First-principles data

crystal & symmetry & method & result \\
\hline
triclinic Ca$_{15}$LaHf$_{15}$AsO$_{48}$ & #1 & DFT-HSE06 & calculated band gap with SOC 4.32 eV \\
monoclinic AgMg$_{6}$GaS$_{8}$ & #8 & DFT-HSE06 & calculated band gap with SOC 2.56 eV; theoretical density 2.67 g cm⁻³; signed distance to the hull of all other phases (positive above) 38 meV/atom \\
monoclinic Mg$_{17}$AlTe$_{18}$ & #10 & DFT-HSE06 & calculated band gap with SOC 2.74 eV \\
CeAl31N32 & P-43m & DFT-HSE06 & calculated band gap with SOC 1.91 eV \\